Simulation summary

| Crystal | Space group | Case | Theory | Result |
|---|---|---|---|---|
| P2Se2O9 | Cc | neutral V_Se, site 4a at 0.03 0.46 0.04, Se-rich | DFT-r2SCAN | unrelaxed formation energy E_f 7.89 eV; total moment difference (final − initial) 2 μ_B |
| BaTiV2O8 | P-3m1 | neutral O vacancy, site 2d at 1/3 2/3 0.03, O-rich | DFT-r2SCAN | unrelaxed formation energy E_f 5.26 eV |
| dehydroxylated pyrophyllite (Al2Si4O11) | P-1 | neutral V_Si, site 2i at 0.23 0.51 0.7, Si-rich | r2SCAN+rVV10 | unrelaxed formation energy E_f 16.63 eV |
| Co3Ge2 | R-3m | neutral V_Ge, site 6c at 0 0 0.12, Ge-rich | DFT-r2SCAN | unrelaxed formation energy E_f 2.81 eV |
| zircon-type LuVO4 | - | neutral Vac_Lu, Lu-rich | DFT-r2SCAN | unrelaxed formation energy E_f 17.11 eV |
| Tb2Pd2Pb | P4/mbm | neutral V_Pb, Pb-rich | DFT-r2SCAN | unrelaxed formation energy E_f 2.33 eV |
| ZrMo2O8 | C2/m | neutral V_Mo, Mo-rich | r2SCAN+rVV10 | unrelaxed formation energy E_f 17.95 eV; total moment difference (final − initial) 2 μ_B |
| Sr3Ag2Zn9 | Immm | neutral V_Ag, Ag-rich | DFT-r2SCAN | unrelaxed formation energy E_f 1.20 eV |
| Au2TiAl | Fm-3m | neutral V_Al, Al-rich | DFT-r2SCAN | unrelaxed formation energy E_f 1.52 eV |
| Ba4Ti11O26 | P1 | neutral V_Ti, site 1a at 0.12 0.87 0.32, Ti-rich | DFT-r2SCAN | unrelaxed formation energy E_f 16.20 eV; total moment difference (final − initial) 2 μ_B |
| Zr6CuBi2 | P-62m | neutral Bi vacancy, Bi-rich | DFT-r2SCAN | unrelaxed formation energy E_f 4.13 eV |
| Ti5Al2C3 MAX phase | - | neutral V_Ti, site 6c at 0 0 0.28, Ti-rich | DFT-r2SCAN | unrelaxed formation energy E_f 5.96 eV |
| double perovskite La2ZnPtO6 | - | neutral V_Pt, Pt-rich | DFT-r2SCAN | unrelaxed formation energy E_f 7.71 eV |
| Pt2Sc2O7 | Fd-3m | neutral V_Pt, Pt-rich | DFT-r2SCAN | unrelaxed formation energy E_f 8.00 eV |
| dehydrated dioptase (CuSiO3) | - | neutral V_Si, Si-rich | DFT-r2SCAN | unrelaxed formation energy E_f 15.17 eV |